Crystal & Space group & Functional & Result \\
\hline
Ra2UO10P2 & C2/m & DFT (r2SCAN) & me* (DOS) 42 m₀; effective density of states in the conduction band at room temperature 6.8e+21 cm^-3; spacing of the two lowest CBs 0.19 eV; hole effective mass 8.2 m₀; mh* (DOS) 11 m₀; effective density of states for holes at room temperature 9.3e+20 cm^-3 \\
ZnCo2Ti2 & P4/mbm & DFT (r2SCAN) & mean atomic volume 13.5 Å3/atom \\
AgNb4O13As & Cmcm & DFT (r2SCAN) & ΔE_hull 6 meV atom⁻¹; crystal binding energy relative to isolated atoms 6.00 eV per atom; calculated density 4.61 g cm⁻³ \\
CrGeON & P4/mmm & DFT (r2SCAN) & ΔEf -0.46 eV per atom \\